First-principles data

compound; symmetry; system; method; work function φ [eV]; measured
NiSi; Pmmn; (100) surface, 17.7 Å film; GGA-PBEsol; 4.87; NiSi (Pnma): work function = 4.7 eV
Mg2Cd; Cmcm; (001) surface, 5.0 Å film; GGA-PBE; 3.83; -
LaRhGe3; I4mm; (100) surface, 8.8 Å film; MS2; 4.11; -
B1 ZnO (110) surface; -; d_slab = 10.7 Å; PW91; 5.19; ZnO (wurtzite, P63mc): work function = 4.5 eV (nominal, varies with doping and surface)